Calculated properties

SCAN predicts that BaAg2As2 (space group I4/mmm) has a density of states within about 0.2 eV of the Fermi level of 0.367 states/eV per atom.